Calculated properties

| formula | system | method | remark | ΔE_rxn (species adsorbed separately) [eV] |
|---|---|---|---|---|
| ZnI + H → Zn + HI (all species adsorbed on Mo(110)) | - | rev-vdW-DF2 | this method puts whole depositions too far uphill; a bond is so stretched that an adsorbate may be little more than its pieces | 2.19 |
| reaction Me-amd* + O* → CH3NC(CH3)NCH2* + OH* on Ru(10-11) | Me-amd: N,N'-dimethylacetamidinate | optB88-vdW//rev-vdW-DF2 | not checked against measurements | 0.30 |